We ran r²SCAN on orthorhombic CsLiAc2O4 (#63) and found that its hole mass (along a) is 1.7 m_e, its hole mass (along b) is 4.3 m_e and its hole mass (along c) is 6.0 m_e.
We ran r²SCAN on monoclinic Cu2ZrSn2S5 (#12) and found that its hole mass (at 9° from the normal to the bc plane) is 0.16 m_e, its hole mass (along b) is 0.25 m_e and its hole mass (at 9° from c) is 0.81 m_e.
When orthorhombic BaZnP14 (#62) is calculated with r²SCAN, the hole mass (along b) is 1.5 m_e, the hole mass (along c) is 2.9 m_e and the hole mass (along a) is 8.1 m_e.
We ran r²SCAN+rVV10 on monoclinic C8H20AuClN4O2 (#15) and found that its hole mass (at 3° from [101]) is 4.5 m_e, its hole mass (along b) is 15 m_e and its hole mass (at 17° from [10−1]) is 20 m_e.
When monoclinic Rb3La2NdTe6 (#12) is calculated with r²SCAN+rVV10, the hole mass (along b) is 0.52 m_e, the hole mass (along a) is 0.52 m_e and the hole mass (normal to the ab plane) is 2.6 m_e.
We ran r²SCAN+U on triclinic Cr14MoO24 (#2) and found that its hole mass (at 5° from a) is 3.3 m_e and its hole mass (at 6° from the normal to the ac plane) is 4.8 m_e.
When trigonal Rb3CmSb2O6 (#164) is calculated with r²SCAN, the hole mass (in the ab plane) is 1.8 m_e and the hole mass (along c) is 14 m_e.
When orthorhombic potassium octahydrotriborate (KB3H8) (#63) is calculated with r²SCAN, the hole mass (along a) is 1.4 m_e, the hole mass (along c) is 1.5 m_e and the hole mass (along b) is 5.5 m_e.
When orthorhombic manganese uranate (MnUO4) (#65) is calculated with r²SCAN+U, the hole mass (along b) is 0.73 m_e, the hole mass (along c) is 1.6 m_e and the hole mass (along a) is 3.1 m_e.
We ran r²SCAN+rVV10 on tetragonal FrLiZnPo2 (#119) and found that its hole mass (in the ab plane) is 0.56 m_e and its hole mass (along c) is 2.8 m_e.
When rhombohedral CaInF3 (#160) is calculated with r²SCAN, the hole mass (in the ab plane) is 2.3 m_e and the hole mass (along c) is 1.6 m_e.
When KCuScF6 (C2) is calculated with r²SCAN, the hole mass (at 15° from [10−1]) is 47 m_e.